First-principles data

formula & system & theory & IAO partial charge of Cu [e] & intrinsic atomic orbital charge on the ethylenediamine ligand [e] & average IAO charge per water ligand [e] & IAO charge on the hydroxide ligand [e] & IAO charge on the most positive H [e] & spin density condensed to the copper atom \\
\hline
[Cu(C2H8N2)(OH)(H2O)2]⁺(aq) & square pyramidal, doublet, ligand bound by 2 amine N; ligand, in any protonation state: ethylenediamine & ωB97M-V/SMD//B3LYP-D4 with no outer waters & 1.35 & 0.32 & 0.06 & -0.78 & 0.433 & 0.69 \\